First-principles data

When rhombohedral La2NiMnO6 (R-3, #148) is calculated with r²SCAN, fitted with further neighbours, the coupling between nearest neighbours by a fit to many orders (positive if antiferromagnetic) is -12.22 meV.